Q: What does PBEsol ΔSCF on HSE06 geometries give for a Si atom (bonded to 1 O at 1.64 Å and 3 Si at 2.30 to 2.37 Å; bonded to the added O; 0.8 Å into the Si from the interface) at a Si dangling bond (backed by three Si, a centre of the Pb family) with added OH (charge 0; 0.3 Å into the Si from the interface) in a stack of model 3 of the SiO2/Si(001) interface (remark: atoms' shifts narrowly missed their lab check; one small model of the interface; includes a wider rearrangement of the stack; atoms move off their sites; the frozen core made Si's shifts 12% too large in test molecules)?
A: The Si 2p binding energy shift with respect to the average in the interior of defect-free silicon is 0.47 eV, the initial-state component of the Si 2p binding-energy shift, referenced to the average peak position inside the pristine silicon is 0.06 eV and the Si 2p final-state shift, referenced to the mean peak position in the interior of the pristine Si is 0.41 eV.